Calculated properties

[DFT (PBEsol)] Sr4Pt4InGaSn6 (P1, #1): average distance from Ga to its 3 nearest neighbors = 2.640 angstrom
[DFT (r2SCAN)] Tl3In3Ga2C6 (Pm, #6): average distance from Ga to its 3 nearest neighbors = 2.120 angstrom, average distance from Tl to its 3 nearest neighbors = 2.323 angstrom